DFT results

When gallium incorporated on the aluminum sublattice in Ti4AlC2As (P-6m2, no. 187) (site fraction 1/4) is calculated with DFT (r2SCAN), the near-Fermi-level density of states (DOS, window half-width ≈ 0.4 eV) is 0.470 states/eV per atom.
We ran TPSS on a neutral indium antisite on the gallium site in a sheet of InGaSe2 (supercell of 32 atoms) and found that its electron affinity is 4.24 eV.
We ran DFT (PBEsol) on selenium incorporated on the boron sublattice in CrB-type niobium monoboride (site fraction 1/14) and found that its substitutional energy is 3.41 eV.
When ZrBeSi (P6_3/mmc, no. 194) is calculated with hybrid DFT (HSE06), the theoretical HOMO-LUMO energy gap ΔEHL is 0.000 eV.